First-principles data

Compound & System & Theory & Remark & Result \\
\hline
hydroxylated anatase TiO$_2$(001) with 4.7 terminal OH/nm² & reaction O-H* + Zr(NMe2)4 → O-Zr(NMe2)3* + HNMe2 (first ligand exchange), A = 1.28 nm² per surface cell & r2SCAN+rVV10 & this method missed its lab check on barriers; no saddle was found; other bonds change too & energetic span of the reaction path, desorption included (largest rise from any state to a later one) 1.03 eV \\
B diffusion toward the bulk at the Si/Ti-terminated (131) face of TiSi$_2$ in the C54 phase & axes a < b < c, 1.4 B atoms/nm², from its most stable site up to 2.15 Å deep to that 2.15 to 4.3 Å deep & rev-vdW-DF2 & not checked against measurements; the saddle leads to a state with a displaced host atom & ZPE-uncorrected overall barrier 1.20 eV; ΔE$_{ZPE}$ (transition state minus initial state) -0.02 eV; pre-exponential factor at 300 °C 7.2e+12 s⁻¹ \\
N in-diffusion at the Mo/Si-terminated tetragonal MoSi$_2$(110) surface & N coverage 9.3 nm⁻² (5 per cell), least strongly bound atom, lowest-energy adsorption site → lowest-energy subsurface site (depth ≤ 2.15 Å), others stay on the surface & rev-vdW-DF2 & not checked against measurements; the layer reconstructs the surface, and other reconstructions may be lower; metastable, as a structure with another adatom moved lies lower; a whole plane shifted sideways, so it may depend on the slab's size & ZPE-uncorrected overall barrier 0.98 eV; ΔE$_{ZPE}$ (transition state minus initial state) -0.04 eV; pre-exponential factor at 300 °C 8e+12 s⁻¹ \\
hydroxylated monoclinic HfO$_2$(-111) with 2.3 terminal and 2.3 bridging OH/nm² & reaction O-H* + HfI4 → O-HfI3* + HI (first ligand exchange), A = 1.31 nm² per surface cell & r2SCAN+rVV10 & this method missed its lab check on barriers; a higher saddle may lie on the way; a lower path may exist; other bonds change too; the path ends above the lowest product, and the step's own rise may be far lower & energetic span of the reaction path, desorption included (largest rise from any state to a later one) 1.35 eV \\
chlorinated α-Al$_2$O$_3$(0001) bearing 5.1 nm⁻² terminal Cl and 5.1 nm⁻² bridging OH & reaction O-H* + ZrCl4 → O-ZrCl3* + HCl (first ligand exchange), in-plane supercell area of 1.37 nm² & HSE06-D3(BJ)//r2SCAN+rVV10 & r2SCAN+rVV10 missed its lab check on barriers; includes a rearrangement after desorption & overall barrier for reaction and desorption, taken as the largest uphill energy difference from any earlier to any later state 1.89 eV \\
outward diffusive transport of oxygen at the stepped (10-15)-oriented Ru surface & adsorbed oxygen at 14.8 atoms per nm² (15 per cell), only the most loosely bound atom below the surface, moving from its most favorable site between 2.15 and 4.3 Å deep to the most favorable one at most 2.15 Å deep & rev-vdW-DF2 & not checked against measurements & ZPE-uncorrected overall barrier 1.46 eV; ΔE$_{ZPE}$ (transition state minus initial state) -0.04 eV; pre-exponential factor at 300 °C 9.3e+12 s⁻¹ \\
(110) CuCl & ligand transfer Cl* + Zn(CH3)2 → CH3* + ZnCl(CH3), which hands CH3 to a top Cu atom (originally bonded to 3 Cl), surface area of 1.60 nm² per cell & ωB97M-V//r2SCAN+rVV10 & r2SCAN+rVV10 missed its lab check on barriers; a lower path may exist; the product has a lower form; the whole slab distorted, so it may not be the real surface & effective barrier including desorption, defined as the largest rise from any state to a later state 1.53 eV \\
hydrogen in-diffusion at the stepped Rh(211) surface & 15.5 at./nm² of adsorbed H (11 per simulation cell), weakest-bound atom migrating from the shallower (≤ 2.15 Å) to the deeper (2.15–4.3 Å) subsurface region, most stable site in each, others as surface spectators & BEEF-vdW on rescaled rev-vdW-DF2 geometries & not checked against measurements & ZPE-uncorrected overall barrier 0.41 eV \\
outward diffusion of F at the Cu(100) surface & the most weakly bound atom of an adsorbed layer of 5.1 F atoms/nm² (3 per cell), with the others left on the surface, from its most stable site 2.15 to 4.3 Å deep to that on the surface & r2SCAN+rVV10 on rescaled rev-vdW-DF2 geometries & not checked against measurements; metastable, as a structure with another adatom moved lies lower; a lower route may have been missed; a lower minimum on the inner side makes the barrier from there higher; the saddle leads to a state with another adatom moved & ZPE-uncorrected overall barrier 0.23 eV \\
amorphous SiO$_2$ with 4.1 OH/nm² & reaction O-H* + (O)2SiH(NMe2)* → (O)3SiH* + HNMe2 (later ligand exchange; following O-H* + SiH(NMe2)3 → O-SiH(NMe2)2* + HNMe2 and then O-H* + O-SiH(NMe2)2* → (O)2SiH(NMe2)* + HNMe2; the grafted Si is bonded to two O of the surface), A = 1.45 nm² per surface cell & r2SCAN+rVV10 & this method missed its lab check on barriers; may be largely strain; one patch of a glass that a learned potential made; the path ends above the lowest product, and the step's own rise may be far lower & energetic span of the reaction path, desorption included (largest rise from any state to a later one) 1.78 eV \\
(111) CaF$_2$ & ligand transfer F* + BCl3 → Cl* + BFCl2, which hands Cl to a top Ca atom (originally bonded to 7 F), surface area of 1.52 nm² per cell & ωB97M-V//r2SCAN+rVV10 & r2SCAN+rVV10 missed its lab check on barriers; a lower path may exist; a more strongly bound state lies off this path; the saddle may be that of another motion & effective barrier including desorption, defined as the largest rise from any state to a later state 0.51 eV \\
outward F diffusion step at the Ti$_5$Si$_3$(0001) surface terminated by Si and Ti & adsorbed fluorine at 10.4 atoms per nm² (5 per cell), only the most loosely bound atom below the surface, moving from its most favorable site between 2.15 and 4.3 Å deep to the most favorable one at most 2.15 Å deep & rev-vdW-DF2 & not checked against measurements & ZPE-uncorrected overall barrier 1.06 eV; ΔE$_{ZPE}$ (transition state minus initial state) 0 eV; pre-exponential factor at 300 °C 3.1e+12 s⁻¹ \\
inward diffusion of N at the Al-terminated NiAl(100) surface & 1.5 N atoms/nm², from its most stable site on the surface to that up to 2.15 Å deep & rev-vdW-DF2 & not checked against measurements & ZPE-uncorrected overall barrier 2.18 eV; ΔE$_{ZPE}$ (transition state minus initial state) -0.01 eV; pre-exponential factor at 300 °C 5.6e+12 s⁻¹ \\
(0001) LaF$_3$ & ligand transfer F* + BF2Cl → Cl* + BF3, which hands Cl to a top La atom (originally bonded to 9 F), surface area of 1.33 nm² per cell & rev-vdW-DF2//r2SCAN+rVV10 & r2SCAN+rVV10 missed its lab check on barriers; a higher saddle may lie on the way; a lower path may exist; a more strongly bound state lies off this path & effective barrier including desorption, defined as the largest rise from any state to a later state 0.41 eV \\
N in-diffusion at Si-terminated NbSi$_2$(10-12) & N coverage 4.9 nm⁻² (5 per cell), least strongly bound atom, lowest-energy adsorption site → lowest-energy subsurface site (depth ≤ 2.15 Å), others stay on the surface & RPBE on rescaled rev-vdW-DF2 geometries & not checked against measurements & ZPE-uncorrected overall barrier 1.09 eV \\
fully hydrogen-covered diamond(111), a single H on each outermost C & etch step (*C)3CH + F(g) → (*C)3C• + HF(g) (F• taking H), surface area of 0.88 nm² per cell & RPBE//r2SCAN+rVV10 & r2SCAN+rVV10 missed its lab check on barriers; no saddle was found; semilocal DFT tends to lower or remove radicals' barriers & effective barrier including desorption, defined as the largest rise from any state to a later state 0.24 eV \\